Compound, Case, Theory, Remark, Transition-state ν_imag (lower bound) [1/cm]
α-cristobalite SiO2(101) with 4.9 single silanols per nm², "reaction O-H* + Ta(OMe)5 → O-Ta(OMe)4* + MeOH (first ligand exchange), 1.63 nm² cell", r2SCAN+rVV10, so low a frequency is only rough, 143